At the HISS level, an O vacancy with added Se near the interface of amorphous SiO2 on amorphous InGaZnO4 (0.8 Å into the amorphous InGaZnO4 from interface 1) (remark: one site in one model; a lower structure may be missing; includes a wider rearrangement of the stack; not checked against measurements) shows an Eb(Se) at EF = EV of a-InGaZnO₄ (vs. free Se atom, Eb > 0 means bound) of 4.90 eV and a binding energy of Se relative to a free Se atom (positive if bound), Fermi level at midgap of amorphous InGaZnO₄ of 1.45 eV.